Simulation summary

| formula | system | method | remark | result |
|---|---|---|---|---|
| V_O–H complex near the a-La₂O₃/a-HfO₂ interface | 0.5 Å into the amorphous HfO2 from interface 1 | HISS | one site in one model; the glass itself may hold the carrier; the same calculation in HSE06 missed its lab check | (+1/-1) charge transition level above the a-La₂O₃ VBM 4.84 eV |
| an O vacancy with added H near the interface of amorphous La2O3 on amorphous SiO2 | 1.8 Å into the amorphous La2O3 from interface 1 | HSE06 | one site in one model; the glass itself may hold the carrier; this method missed its lab check | (+1/0) charge transition level above the a-La₂O₃ VBM 4.17 eV |